Crystal, Space group, Method, E_f [eV atom⁻¹]
intermetallic TaV5Ni2, #115, DFT (PBEsol), -0.13
ScHfN2, R-3m, DFT (PBEsol), -2.06
copper nickel antimonide Cu5NiSb2, #139, DFT (r2SCAN), 0.07
calcium monophosphide, #189, r²SCAN+D4, -1.25
indium aluminum nitride In4AlN5, #8, r²SCAN+D3(BJ), -0.40
intermetallic Sc4ZrTi3Co8, #221, DFT (PBEsol), -0.36
indium scandium oxide InScO3, #194, DFT (PBEsol), -2.59
intermetallic W2RuPt, #139, r²SCAN+SOC, -0.15